Computed values

compound; symmetry; functional; result
alpha-MnAs; P63/mmc; DFT-r2SCAN; "mean on-site force constant Φii of Mn 107 N/m; mean on-site force constant Φii of As 111 N/m"
TlAgS; Pnma; DFT-r2SCAN; "mean on-site force constant Φii of Tl 25 N/m; mean on-site force constant Φii of Ag 51 N/m; mean on-site force constant Φii of S 78 N/m"
BiSbTe3; P21/m; r2SCAN+rVV10; "mean on-site force constant Φii of Bi 72 N/m; mean on-site force constant Φii of Sb 68 N/m; mean on-site force constant Φii of Te 63 N/m"
Ba2N2F; C2/c; DFT-r2SCAN; "mean on-site force constant Φii of Ba 102 N/m; mean on-site force constant Φii of N 290 N/m; mean on-site force constant Φii of F 29 N/m"